Computed values

r2SCAN run on amorphous ternary oxide containing gallium and zinc in a mole ratio of 1 to 1, Zn atom (with a share of the trapped electrons; neighbours O at 1.98, 2.00 and 2.00 Å; nearest metal Ga at 2.33 Å; 4.2 Å from the defect) at interstitial H (charge -1; as a hydroxyl; nearest metals Zn at 2.3 Å, Ga at 2.3 Å, Ga at 2.5 Å, Ga at 3.2 Å and Zn at 3.3 Å) (remark: not checked against measurements; a learned potential made the glass; it may ionize in a larger cell; metals trap two of the electrons, and in HSE06 such forms are almost never as stable as charge +1; includes a lasting rearrangement of the glass; without the cell's charged background, about 0.2 eV higher per unit of positive charge; with the core hole its sign may differ) finished: initial-state Zn 1s binding-energy shift (relative to its element's mean in the defect-free film) = 0.17 eV, initial-state Zn 1s binding-energy shift (relative to the same atom without the defect) = -0.13 eV
rev-vdW-DF2 run on Ge_Ta in the outermost atomic layer of Ta(110) (remark: this method missed its lab check on pure metals) finished: substitution energy (Ge taken from solid Ge, Ta returned to solid Ta) = -1.22 eV, segregation energy (from the like site 4.6 Å deep, negative if this site is favored) = -0.86 eV
DLPNO-CCSD(T)/CBS//B3LYP-D4 plus ωB97M-V/SMD solvation run on the aqueous reaction HCl + As(OH)2(OAs(OH)2) → AsCl(OH)2 + As(OH)3, undissociated molecules at 1 mol/L in pure water, no explicit solvent (remark: checked against only a few measurements) finished: Gibbs energy of reaction at 25 °C = -36.5 kJ/mol
r2SCAN+rVV10 run on OH-terminated amorphous HfO2 (6.7 OH nm⁻²), reaction [C2H5S]* + Hf(NMe2)4 → NMe2* + [C2H5S]Hf(NMe2)3 (Hf(NMe2)4 = tetrakis(dimethylamido)hafnium) at a full inhibitor layer of ethanethiol (bound by EtSH + OH* → C2H5S* + H2O; 3.3 per nm²), 1.19 nm² supercell (remark: not checked against measurements; from a constrained structure, not a true saddle; one patch of a glass that a learned potential made; the products lie above the transition state) finished: transition-state energy (relative to the separated reactants) = -0.18 eV
CCSD(T)//ωB97X-D3(BJ) run on gas-phase ligand exchange Cu(Me-amd) + AlCl3 → CuCl + Al(Me-amd)Cl2, Me-amd: N,N'-dimethylacetamidinate (remark: not checked against measurements) finished: reaction enthalpy at 298 K = -128.9 kJ/mol
optB88-vdW//rev-vdW-DF2 run on reaction Al(CH3CH(CH2)CH3)* + H* → Al* + CH3CH(CH3)CH3* on Al-terminated θ-CuAl2(001) (remark: this method puts whole depositions too far uphill) finished: reaction energy (each species adsorbed separately) = -0.48 eV
r2SCAN-D4//ωB97X-D3(BJ) run on gas-phase dissociative ionization e⁻ + Si(vinyl)2 → Si(vinyl) + C2H3⁺ + 2 e⁻ (remark: not checked against measurements) finished: thermochemical threshold energy at 0 K = 12.07 eV
RPBE run on cubic cobalt monosilicide (space group #198), S incorporated on the Si sublattice (remark: not checked against measurements) finished: formation energy relative to that of S's most stable site (extreme Co-rich limit, where a native defect costs no energy) = 0.00 eV, formation energy relative to that of S's most stable site (extreme Si-rich limit, where a native defect costs no energy) = 0.00 eV, formation energy relative to that of S's most stable site (chemical potentials midway between their two extremes) = 0.00 eV
r2SCAN+rVV10//rev-vdW-DF2 run on elementary step cyclo[C(CH2CH3)CH2CH2CH2CH]* ⟶ cyclo[C(CH2CH3)CH2CH2CHCH]* + H* on the Ru/Si-terminated (110) facet of RuSi in the CsCl structure (remark: the same calculation in rev-vdW-DF2 missed its lab check) finished: activation barrier from the adsorbed reactant = 0.89 eV, energy of the transition state relative to the gas-phase reactant = -0.14 eV
PBEsol on HSE06 geometries run on α-Al2O3 (space group R-3c), vacancy of O next to a vacancy of O, charge +1, spin 1/2, about Ci symmetry, nucleus: Al with 4 O at 1.85 to 1.97 Å, 3.27 Å from the atom with the most spin, mean of 2 alike finished: quadrupole coupling eQVzz/h of ²⁷Al = 8.13 MHz, net spin on the atom (in its Voronoi cell) = 0.114 electrons
CCSD(T)//ωB97X-D3(BJ) run on electron-impact production of Cl⁺ from gaseous ClO with neutral O and 2 free electrons in the final state (remark: not checked against measurements) finished: thermochemical threshold energy at 0 K = 15.51 eV
ωB97M-V/SMD//B3LYP-D4 run on aqueous silicon–hydrogen bond oxidation in the SiH(SiH3)2–H cluster model of Si with HO2⁻ as the oxidant, 1 further explicit water, etchant at 1 mol/L, multistep oxidation (remark: this method missed its lab check; probably too high, as this functional overestimates saddles with a long O-O bond; with so few waters the separated reactants lie too high, so the etchant seems too reactive) finished: Gibbs energy barrier at 25 °C (largest rise from the reactants or any minimum reached first) = 72.4 kJ/mol, log10 of the Eyring rate per bond in s⁻¹ (25 °C, 1 mol/L of etchant) = 0.1, log10 of the second-order Eyring rate constant per bond in L mol⁻¹ s⁻¹ (25 °C, dilute limit) = 0.1
r2SCAN+rVV10 run on bare C54-TiSi2(001), B atom (bonded to 4 H and B) of intact adsorbed B2H6, coverage 0.64 per nm² (remark: the thin slab distorts; the surface is metastable, as it has a lower form; at best metastable, as a reacted form is lower) finished: shortest bond length B-H = 1.19 Å, longest bond length B-H = 1.32 Å, bond length B-B = 1.74 Å, height above the adsorbate-free surface's top heavy atom = 4.0 Å
PBEsol run on wurtzite AlN with Gd on 41.7% of the cation sites, stress-free, one quasi-random Al28Gd20N48 cell (remark: not checked against measurements) finished: lattice constant a = 3.420 Å, lattice constant c = 5.277 Å
PBEsol run on Sr3Zr2O7 in the Ruddlesden-Popper structure, (001) film at -2% biaxial strain, space group Cmc21, the ideal Ruddlesden-Popper cell's axes a ≤ b (remark: not checked against measurements) finished: mean polar displacement of Zr along a = 0.011 Å, mean polar displacement of Zr along b = 0.011 Å, mean polar displacement of Zr along c = 0.000 Å, ionic polarization from formal charges = 4.5 μC/cm²
PBE0-D3(BJ)/SMD//B3LYP-D4 run on the aqueous oxidation of the Ge-H bond of GeH2(GeH3)-H (a cluster model of germanium) by peracetic acid, 3 further explicit waters, etchant at 1 mol/L, one-step oxidation (remark: this method missed its lab check) finished: Gibbs energy of the reactant complex relative to the separated reactants (25 °C) = 21.7 kJ/mol, Gibbs energy of the transition state relative to the separated reactants (Ge-O forms, H-O forms, Ge-H breaks, O-O breaks and 2 H transfers, 25 °C) = 100.4 kJ/mol, Gibbs energy of the product complex relative to the separated reactants (25 °C) = -338.6 kJ/mol